DFT results

PBEsol on HSE06 geometries run on alpha-alumina [No. 167], Ge_{Al}–Y_{Al}, charge 0, spin 1/2, about C3 symmetry, nucleus: Al with 6 O at 1.83 to 2.00 Å, 3.6 Å from the atom with the most spin, mean of 3 alike (remark: this charge is never the stable one; the isotropic part lacks core polarization) finished: ²⁷Al Fermi contact coupling A_iso = 10.1 MHz, ²⁷Al anisotropic hyperfine constant b (A∥ = a + 2b) = 0.73 MHz